crystal	case	method	remark	⁶⁷Zn quadrupole coupling constant (C_Q) [MHz]	EFG tensor asymmetry
melt-quenched amorphous InGaZnO₄ (quench rate 3 K/ps)	Zn atom (bonded to 4 O at 1.94 to 2.05 Å), defect-free, quenched sample 8	r2SCAN	such values missed their lab check; a learned potential made the glass	18.8	0.58